Computed values

1. trigonal AlGaInSb₃ (P3m1): PBEsol density 5.178 g/cm³, mean distance to the nearest neighbour 2.699 Å, lattice constant a 4.420 Å, lattice constant c 21.86 Å, mean distance from the Sb site to its 4 nearest neighbours 2.717 Å
2. Ni2MnIn (Fm-3m), -1.6% biaxial strain in the (001) plane: PBE density 8.631 g/cm³, mean distance to the nearest neighbour 2.619 Å, shortest distance from In to its first shell of neighbours 2.619 Å, longest distance from In to its first shell of neighbours 2.619 Å, strain normal to the (001) plane 3.026 %